{"compound": "amorphous 1:1:2 indium-gallium-zinc oxide", "system": "O atom (bonded to 1 Ga and 3 Zn; 2.96 Å from the defect) at interstitial H (charge +1; as a hydroxyl; nearest metals In at 2.5 Å, In at 2.6 Å, Zn at 2.7 Å, In at 2.8 Å and Zn at 2.8 Å)", "method": "r2SCAN", "remark": "not checked against measurements; a learned potential made the glass; without the cell's charged background, about 0.2 eV higher per unit of positive charge; with the core hole its sign may differ", "initial-state contribution to the O 1s binding energy shift from the average over O atoms in the defect-free film [eV]": -0.40, "initial-state contribution to the O 1s binding energy shift, referenced to the same atom with no defect present [eV]": 0.10}
{"compound": "a-In-Ga-O (cation ratio In:Ga = 1:1)", "system": "O atom (bonded to 2 In and 1 Ga; 1.60 Å from the defect) at interstitial H (charge +1; as a hydroxyl; nearest metals Ga at 2.5 Å, Ga at 2.7 Å, In at 2.7 Å, In at 2.7 Å and Ga at 2.8 Å)", "method": "r2SCAN", "remark": "not checked against measurements; a learned potential made the glass; without the cell's charged background, about 0.2 eV higher per unit of positive charge; with the core hole its sign may differ", "initial-state contribution to the O 1s binding energy shift from the average over O atoms in the defect-free film [eV]": 0.11, "initial-state contribution to the O 1s binding energy shift, referenced to the same atom with no defect present [eV]": 0.66}
{"compound": "amorphous-phase In₂O₃", "system": "O atom (bonded to 4 In; 3.17 Å from the defect) at interstitial H (charge +1; as a hydroxyl; nearest metals In at 2.6 Å, In at 2.8 Å, In at 2.9 Å, In at 3.2 Å and In at 3.3 Å)", "method": "r2SCAN", "remark": "not checked against measurements; a learned potential made the glass; without the cell's charged background, about 0.2 eV higher per unit of positive charge; with the core hole its sign may differ", "initial-state contribution to the O 1s binding energy shift from the average over O atoms in the defect-free film [eV]": -0.05, "initial-state contribution to the O 1s binding energy shift, referenced to the same atom with no defect present [eV]": 0.05}
{"compound": "underdense amorphous InGaZnO₄ of density 4.75 g/cm³", "system": "O atom (bonded to 1 In and 2 Zn; 3.63 Å from the defect) at an O vacancy holding two H (charge +2; as one H on metal and a hydroxyl; the missing O was bonded to 1 In, 1 Ga and 1 Zn; nearest metals Ga at 1.8 Å, In at 2.1 Å, Zn at 2.6 Å, Ga at 3.1 Å and Zn at 3.8 Å)", "method": "r2SCAN", "remark": "not checked against measurements; a learned potential made the glass; without the cell's charged background, about 0.2 eV higher per unit of positive charge; with the core hole its sign may differ", "initial-state contribution to the O 1s binding energy shift from the average over O atoms in the defect-free film [eV]": -0.29, "initial-state contribution to the O 1s binding energy shift, referenced to the same atom with no defect present [eV]": 0.34}
{"compound": "amorphous In-Zn oxide (In:Zn = 1:1)", "system": "O atom (neighbours Zn at 1.96 Å (which has 4 O), Zn at 1.98 Å (4 O), In at 2.17 Å (5 O), In at 2.35 Å (6 O); 2.43 Å from the defect) at interstitial H (charge -1; as H on metal; nearest metals Zn at 1.6 Å, In at 1.9 Å, Zn at 2.4 Å, Zn at 2.7 Å and In at 2.8 Å)", "method": "r2SCAN", "remark": "not checked against measurements; a learned potential made the glass; usually not the lowest form at this charge; without the cell's charged background, about 0.2 eV higher per unit of positive charge; with the core hole its sign may differ", "initial-state contribution to the O 1s binding energy shift from the average over O atoms in the defect-free film [eV]": -0.08, "initial-state contribution to the O 1s binding energy shift, referenced to the same atom with no defect present [eV]": -0.50}
{"compound": "amorphous In-Ga-Zn oxide (In:Ga:Zn = 3:1:2)", "system": "O atom (bonded to 2 Ga and 1 Zn; 2.56 Å from the defect) at an O vacancy holding two H (charge 0; as two H on metals; the missing O was bonded to 2 In and 1 Ga; nearest metals In at 1.8 Å, Ga at 2.1 Å, In at 2.4 Å, Ga at 3.1 Å and Zn at 3.4 Å)", "method": "r2SCAN", "remark": "not checked against measurements; a learned potential made the glass; includes a lasting rearrangement of the glass; with the core hole its sign may differ", "initial-state contribution to the O 1s binding energy shift from the average over O atoms in the defect-free film [eV]": 0.03, "initial-state contribution to the O 1s binding energy shift, referenced to the same atom with no defect present [eV]": -0.07}
{"compound": "a-In-Zn-O (cation ratio In:Zn = 1:3)", "system": "O atom (bonded to 1 In and 3 Zn; to 2 In and 2 Zn without the defect; 2.03 Å from the defect) at an O vacancy holding one H (charge -1; as H on metal; the missing O was bonded to 1 In and 3 Zn; nearest metals Zn at 1.5 Å, Zn at 2.0 Å, Zn at 2.1 Å, In at 2.1 Å and In at 3.5 Å)", "method": "r2SCAN", "remark": "not checked against measurements; a learned potential made the glass; it may ionize in a larger cell; metals trap two of the electrons, and in HSE06 such forms are almost never as stable as charge +1; without the cell's charged background, about 0.2 eV higher per unit of positive charge; with the core hole its sign may differ", "initial-state contribution to the O 1s binding energy shift from the average over O atoms in the defect-free film [eV]": 0.05, "initial-state contribution to the O 1s binding energy shift, referenced to the same atom with no defect present [eV]": 0.12}
{"compound": "amorphous In-Ga-Zn oxide (In:Ga:Zn = 2:2:1)", "system": "O atom (bonded to 4 In; 3.73 Å from the defect) at interstitial H (charge +1; as a hydroxyl; nearest metals Ga at 2.5 Å, Ga at 2.5 Å, In at 2.6 Å, Ga at 2.7 Å and In at 3.1 Å)", "method": "r2SCAN", "remark": "not checked against measurements; a learned potential made the glass; without the cell's charged background, about 0.2 eV higher per unit of positive charge; with the core hole its sign may differ", "initial-state contribution to the O 1s binding energy shift from the average over O atoms in the defect-free film [eV]": 0.49, "initial-state contribution to the O 1s binding energy shift, referenced to the same atom with no defect present [eV]": 0.05}
{"compound": "amorphous In-Ga-Zn oxide (In:Ga:Zn = 4:2:3)", "system": "O atom (bonded to 1 In, 1 Ga and 1 Zn; 2.75 Å from the defect) at interstitial H (charge -1; as H on metal; nearest metals Zn at 1.6 Å, Zn at 2.0 Å, Ga at 2.5 Å, In at 3.2 Å and In at 3.2 Å)", "method": "r2SCAN", "remark": "not checked against measurements; a learned potential made the glass; usually not the lowest form at this charge; without the cell's charged background, about 0.2 eV higher per unit of positive charge; with the core hole its sign may differ", "initial-state contribution to the O 1s binding energy shift from the average over O atoms in the defect-free film [eV]": -0.28, "initial-state contribution to the O 1s binding energy shift, referenced to the same atom with no defect present [eV]": -0.25}
{"compound": "amorphous 1:2:1 indium-gallium-zinc oxide", "system": "O atom (bonded to 1 In and 2 Ga; to 2 In and 1 Ga without the defect; 1.84 Å from the defect) at an O vacancy holding one H (charge -1; as H on metal; the missing O was bonded to 1 In, 1 Ga and 1 Zn; nearest metals In at 2.0 Å, Zn at 2.1 Å, Ga at 2.6 Å, Ga at 3.2 Å and Zn at 3.5 Å)", "method": "r2SCAN", "remark": "not checked against measurements; a learned potential made the glass; metals trap two of the electrons, and in HSE06 such forms are almost never as stable as charge +1; includes a lasting rearrangement of the glass; without the cell's charged background, about 0.2 eV higher per unit of positive charge; with the core hole its sign may differ", "initial-state contribution to the O 1s binding energy shift from the average over O atoms in the defect-free film [eV]": -0.12, "initial-state contribution to the O 1s binding energy shift, referenced to the same atom with no defect present [eV]": -0.03}
{"compound": "amorphous In-Ga-Zn oxide (In:Ga:Zn = 1:3:2)", "system": "O atom (bonded to 1 In, 1 Ga and 2 Zn; 2.97 Å from the defect) at interstitial H (charge -1; as H on metal; nearest metals In at 1.8 Å, Zn at 2.0 Å, In at 2.8 Å, Ga at 2.9 Å and Zn at 3.2 Å)", "method": "r2SCAN", "remark": "not checked against measurements; a learned potential made the glass; usually not the lowest form at this charge; without the cell's charged background, about 0.2 eV higher per unit of positive charge; with the core hole its sign may differ", "initial-state contribution to the O 1s binding energy shift from the average over O atoms in the defect-free film [eV]": -0.06, "initial-state contribution to the O 1s binding energy shift, referenced to the same atom with no defect present [eV]": -0.32}
{"compound": "amorphous 1:3:6 indium-gallium-zinc oxide", "system": "O atom (of a hydroxyl; neighbours Zn at 1.94 Å (which has 4 O), Zn at 2.07 Å (3 O), Ga at 2.34 Å (5 O); H at 0.979 Å; 0.98 Å from the defect) at interstitial H (charge -1; as a hydroxyl; nearest metals Zn at 2.4 Å, Zn at 2.5 Å, Ga at 2.8 Å, Ga at 2.9 Å and Zn at 2.9 Å)", "method": "r2SCAN", "remark": "not checked against measurements; a learned potential made the glass; it may ionize in a larger cell; metals trap two of the electrons, and in HSE06 such forms are almost never as stable as charge +1; without the cell's charged background, about 0.2 eV higher per unit of positive charge; with the core hole its sign may differ", "initial-state contribution to the O 1s binding energy shift from the average over O atoms in the defect-free film [eV]": 0.33, "initial-state contribution to the O 1s binding energy shift, referenced to the same atom with no defect present [eV]": 0.62}